DFT results

PET-OMat-S (machine-learned potential) gives Sc2YN3 [P-3m1] (+0.5% biaxial strain in the (0001) plane) a volume of 12.7 Å³/atom.